## Ni-Cd-In compound NiCdIn4 (I4/mcm), (103) facet, nonmagnetic calculation
r²SCAN results
remark: perhaps lowered by a distortion
surface formation energy: 0.59 J/m2

## Cu2HgSiTe3S (Cm)
r²SCAN results
E_f: -0.21 eV per atom

## CrUO4 (chromium uranate) (Pbcn)
HSE results
largest site-resolved magnetic moment: 2.43 μB
μ_0M_s: 0.64 T
min(E_non-FM) − EFM: 2 meV per magnetic atom

## CaIrCu (Imma), compare: mixture
RPBE results
V0 (RPBE): 18.02 Å³/atom
energy of formation E_f at the RPBE level: -0.311 eV per atom
RPBE max. site moment: 0.00 μB

## ScHf5N5 (scandium hafnium nitride) (C2/m)
r²SCAN results
bulk modulus B: 240 GPa

## HoSeBr (Pmmn)
r2SCAN+D4 results
remark: 4f moments left out
magnetization M: 0.00 μB/atom

## AgVN2 (I-42d), (112) surface
r²SCAN results
surface formation energy: 1.62 J/m2

## Ti-Rh-Al compound Ti5Rh6Al (Immm), (100) facet
LDA results
work function φ: 4.61 eV

## ScSbS3 (Pnma)
HSE results
calculated smallest direct gap: 2.24 eV
calculated Eg (with SOC): 2.13 eV

## SiTe (silicon monotelluride) (Cmc21)
r²SCAN results
G: 14 GPa
Young's modulus E: 35 GPa

## (111)-oriented η-Ti4Ni2O surface, slab: large
r²SCAN results
adsorption energy E_ads of F at the r2SCAN level: -3.05 eV

## NdCu3Fe4O12 (neodymium copper iron oxide) (Im-3)
r2SCAN+U results
E_f: -1.62 eV per atom